Computed values

Sb3AlN3P (P3m1, #156)
functional: r²SCAN+SOC
electronic density of states near the Fermi level (within about 0.2 eV): 0.127 states/eV per atom

VPt (P4/mmm), +3% biaxial strain in the (100) plane
functional: vdW-DF2
remark: without LO-TO splitting
highest optical phonon frequency at Γ: 158 cm⁻¹